Calculated properties

CrCu4SeTe3 in Cm by PBEsol -> mean bond length between the Cr site and its 10 nearest neighbours 2.728 Å